Simulation summary

At the r2SCAN with spin–orbit coupling level, TiF4 (space group C2/c) shows a hole-band spin splitting of 0.00 meV, an α (VB spin splitting) of 0.00 eV Å, an energy separation of the spin-split conduction bands of 0.00 meV and a CB spin-splitting coefficient α of 0.00 eV Å. At the r2SCAN level, Ni4CuGa3 (space group P4/mmm) shows a Ni 3d orbital occupancy per atom of 8.9, an E$_{F}$-referenced center of mass of the occupied Ni 3d partial DOS of -2.14 eV, a Cu 3d orbital occupancy per atom of 9.7, an E$_{F}$-referenced center of mass of the occupied Cu 3d partial DOS of -3.20 eV, a Ga 4s orbital occupancy per atom of 1.1 and an E$_{F}$-referenced center of mass of the occupied Ga 4s partial DOS of -7.82 eV. According to r2SCAN, Au6Zn8In (space group R-3) has a stiffness matrix element C$_{11}$ of 140 GPa, a stiffness matrix element C$_{12}$ of 86.4 GPa, a stiffness matrix element C$_{13}$ of 83.6 GPa, a stiffness matrix element C$_{33}$ of 162 GPa, a stiffness matrix element C$_{44}$ of 16.5 GPa and a stiffness matrix element C$_{14}$ of 0.2 GPa. At the r2SCAN level, Ti6NS2 (space group C2/m) shows a stiffness matrix element C$_{44}$ of 117 GPa, a stiffness matrix element C$_{55}$ of 107 GPa, a stiffness matrix element C$_{66}$ of 117 GPa, a stiffness matrix element C$_{15}$ of 0.7 GPa, a stiffness matrix element C$_{25}$ of 9.8 GPa and a stiffness matrix element C$_{35}$ of -15.4 GPa.